Calculated properties

## nickel monoaluminide (Pm-3m, no. 221), atomic fluorine adsorbed on the (110) surface, unreconstructed vicinal (5 4 -1) surface, steps along [1-11], terrace width 10.5 Å, one F per 9.9 Å of step length, F at a step site, bound to 1 step-edge Al
RPBE on rescaled PBEsol geometries results
remark: not checked against measurements
energy relative to its best terrace site: -0.56 eV

## monoclinic HfO2 (P21/c), Sc on Hf's site next to Sn on Hf's site, charge 0, spin 1/2, about C1 symmetry, nucleus: Sc with 7 O at 2.05 to 2.34 Å, part of the defect, 2.19 Å from the atom with the most spin
r²SCAN on HSE06 geometries results
remark: not checked against measurements
quadrupole coupling eQVzz/h of ⁴⁵Sc: -15.5 MHz

## zirconium disilicide (Cmcm, no. 63), Sb_Si defect, lowest-energy inequivalent site
PBEsol on r²SCAN geometries results
remark: not checked against measurements
solution energy (against bulk Sb and bulk Si): 0.91 eV

## magnesium difluoride (P42/mnm, no. 136), rutile-type structure, uniaxial tension along [110], other stresses relaxed
DFT-r2SCAN results
Young's modulus (at small strain): 206 GPa